{"formula": "otherwise H-covered Si(110)", "case": "band of the antisymmetric Si-H stretch of SiH2 bonded to Cl and Ge (one mode per cell) at the reacting site after the step SiH2Cl2(g) → SiH2Cl* + Cl* (at two bonded surface atoms (bare Ge and bare Ge)), 1.3 nm² cell", "xc": "r²SCAN+rVV10", "remark": "the product may have lower forms", "mean length of the bonds involved in the stretch [Å]": 1.478, "Cartesian interatomic force constant along the bond [eV/Å²]": 17.3}
{"formula": "amorphous SiO2 with 4.1 OH/nm²", "case": "band of the O-H stretch of hydrogen-bonded OH bonded to Si (the lower in wavenumber of 2 such; one mode per cell) at the reacting site before the step O-H* + O-SiH3* → (O)2SiH2* + H2 (earlier: SiH3(NiPr2) binds at O-H and loses NiPr2 as HNiPr2), 1.5 nm² surface cell", "xc": "PBEsol", "remark": "one small patch, and a learned potential made the glass", "mean length of the bonds involved in the stretch [Å]": 0.999}